Simulation summary

lanthanum lutetium gallium oxide (LaLuGa$_{2}$O$_{6}$) in R32 | DFT-HSE06 | density: 8.085 g/cm³ | mean distance to the nearest neighbour: 2.029 Å | lattice constant a: 5.457 Å | lattice constant c: 13.12 Å | mean distance from La to its 3 nearest neighbours: 2.349 Å | mean distance from Lu to its 3 nearest neighbours: 2.197 Å
intermetallic CuIrIn$_{4}$ in P4/mmm | DFT-r2SCAN | density: 9.369 g/cm³ | mean distance to the nearest neighbour: 2.740 Å | mean distance from Ir to its 8 nearest neighbours: 2.740 Å | mean distance from Cu to its 8 nearest neighbours: 2.740 Å
barium calcium oxide (Ba$_{3}$CaO$_{4}$) in Pm-3m | DFT-HSE06 | density: 5.459 g/cm³ | mean distance to the nearest neighbour: 2.697 Å | lattice constant a: 5.394 Å | mean distance from Ba to its 6 nearest neighbours: 2.697 Å
TaTiRu$_{2}$Ni$_{2}$Pt$_{2}$ in Cmmm | DFT-r2SCAN | density: 14.10 g/cm³ | mean distance to the nearest neighbour: 2.632 Å | mean distance from Ta to its 12 nearest neighbours: 2.699 Å | mean distance from Ti to its 12 nearest neighbours: 2.693 Å
intermetallic V$_{4}$W$_{4}$Sn in Imm2 | DFT-r2SCAN | density: 12.74 g/cm³ | mean distance to the nearest neighbour: 2.611 Å | lattice constant a: 3.145 Å | lattice constant b: 9.333 Å | lattice constant c: 9.393 Å | mean distance from V to its 2 nearest neighbours: 2.594 Å
Hf$_{2}$TiPt$_{2}$NiAl$_{3}$ in Amm2 | DFT-r2SCAN | density: 10.61 g/cm³ | mean distance to the nearest neighbour: 2.590 Å | lattice constant a: 3.439 Å | lattice constant b: 12.12 Å | lattice constant c: 7.016 Å | mean distance from Hf to its 11 nearest neighbours: 2.901 Å
Sr3Zn2Ga in P-3m1 | DFT-r2SCAN | density: 4.391 g/cm³ | mean distance to the nearest neighbour: 3.326 Å | lattice constant a: 5.481 Å | lattice constant c: 13.47 Å | mean distance from Sr to its 8 nearest neighbours: 3.360 Å
SrLa2Mg3Pd6Hg3 in F222 | DFT-r2SCAN | density: 8.521 g/cm³ | mean distance to the nearest neighbour: 2.810 Å | lattice constant a: 5.844 Å | lattice constant b: 12.76 Å | lattice constant c: 17.54 Å | mean distance from Sr to its 8 nearest neighbours: 3.242 Å
intermetallic Mo$_{6}$CoIr in Pm-3 | DFT-r2SCAN | density: 11.45 g/cm³ | mean distance to the nearest neighbour: 2.512 Å | mean distance from Ir to its 12 nearest neighbours: 2.765 Å | mean distance from Co to its 12 nearest neighbours: 2.749 Å
P2-sodium cobalt oxide in P6$_{3}$/mmc | DFT-HSE06 | density: 5.085 g/cm³ | mean distance to the nearest neighbour: 2.024 Å | mean distance from Na to its 2 nearest neighbours: 2.326 Å
zinc ruthenium oxide (Zn$_{4}$RuO$_{6}$) in R-3c | DFT-r2SCAN | density: 5.924 g/cm³ | mean distance to the nearest neighbour: 1.982 Å | lattice constant a: 9.152 Å | lattice constant c: 10.63 Å | mean distance from Zn to its 6 nearest neighbours: 2.274 Å
Zr8CuNiGa2 in P422 | DFT-r2SCAN | density: 7.008 g/cm³ | mean distance to the nearest neighbour: 2.745 Å | lattice constant a: 6.665 Å | lattice constant c: 5.289 Å | mean distance from Ni to its 10 nearest neighbours: 2.765 Å | mean distance from Cu to its 10 nearest neighbours: 2.770 Å
Cs$_{6}$TeSO$_{8}$F$_{2}$ in F-43m | DFT-HSE06 | density: 4.097 g/cm³ | mean distance to the nearest neighbour: 2.261 Å | lattice constant a: 12.21 Å | mean distance from Te to its 4 nearest neighbours: 1.809 Å | mean distance from S to its 4 nearest neighbours: 1.478 Å
RbCdInIBr$_{5}$ in P1 | DFT-r2SCAN | density: 4.051 g/cm³ | mean distance to the nearest neighbour: 2.815 Å | lattice constant a: 7.009 Å | lattice constant b: 7.195 Å | lattice constant c: 7.938 Å | mean distance from Br to its 2 nearest neighbours: 2.751 Å
CuAgZnSiSe$_{2}$Te$_{2}$ in C2 | DFT-HSE06 | density: 5.494 g/cm³ | mean distance to the nearest neighbour: 2.454 Å | lattice constant a: 8.162 Å | lattice constant b: 11.97 Å | lattice constant c: 5.819 Å | β of the conventional cell: 133.9 °
copper silver tin antimonide (Cu$_{2}$AgSn$_{3}$Sb$_{3}$) in R3 | r2SCAN+rVV10 | density: 7.524 g/cm³ | mean distance to the nearest neighbour: 2.638 Å | lattice constant a: 7.183 Å | lattice constant c: 14.17 Å | mean distance from Cu to its 6 nearest neighbours: 2.634 Å | mean distance from Ag to its 6 nearest neighbours: 2.816 Å
Rb4Al5In in Imm2 | DFT-HSE06 | density: 2.937 g/cm³ | mean distance to the nearest neighbour: 3.057 Å | lattice constant a: 6.413 Å | lattice constant b: 15.96 Å | lattice constant c: 6.538 Å | mean distance from In to its 4 nearest neighbours: 2.785 Å
KNiCl$_{3}$ (potassium nickel trichloride) in C2/m | DFT-PBEsol | density: 2.622 g/cm³ | mean distance to the nearest neighbour: 2.384 Å | lattice constant a: 11.24 Å | lattice constant b: 9.180 Å | lattice constant c: 5.020 Å | β of the conventional cell: 93.25 °
Zn$_{4}$Se$_{5}$O$_{3}$ in P-43m | DFT-r2SCAN | density: 5.762 g/cm³ | mean distance to the nearest neighbour: 2.476 Å | lattice constant a: 5.877 Å | mean distance from O to its 4 nearest neighbours: 2.481 Å | mean distance from Se to its 4 nearest neighbours: 2.593 Å
intermetallic ZrHf$_{2}$Ta$_{2}$Co in I-4m2 | DFT-PBEsol | density: 13.26 g/cm³ | mean distance to the nearest neighbour: 2.812 Å | lattice constant a: 4.438 Å | lattice constant c: 22.10 Å | mean distance from Hf to its 12 nearest neighbours: 2.976 Å | mean distance from Ta to its 12 nearest neighbours: 2.975 Å
intermetallic Co$_{4}$RhNiAl$_{6}$ in Imm2 | DFT-PBEsol | density: 6.617 g/cm³ | mean distance to the nearest neighbour: 2.450 Å | lattice constant a: 4.049 Å | lattice constant b: 5.705 Å | lattice constant c: 12.15 Å | mean distance from Rh to its 8 nearest neighbours: 2.509 Å
SnGe$_{3}$Si$_{9}$C in Cm | DFT-r2SCAN | density: 3.612 g/cm³ | mean distance to the nearest neighbour: 2.260 Å | lattice constant a: 16.61 Å | lattice constant b: 3.816 Å | lattice constant c: 9.385 Å | β of the conventional cell: 111.6 °
intermetallic Li$_{8}$Rh$_{4}$AlGa$_{3}$ in P-43m | DFT-r2SCAN | density: 5.563 g/cm³ | mean distance to the nearest neighbour: 2.560 Å | lattice constant a: 5.943 Å | mean distance from Ga to its 8 nearest neighbours: 2.573 Å | mean distance from Al to its 8 nearest neighbours: 2.574 Å
ZnCdHg6S4Te2Se2 in Cm | DFT-r2SCAN | density: 7.068 g/cm³ | mean distance to the nearest neighbour: 2.549 Å | lattice constant a: 14.84 Å | lattice constant b: 8.606 Å | lattice constant c: 8.661 Å | β of the conventional cell: 125.2 °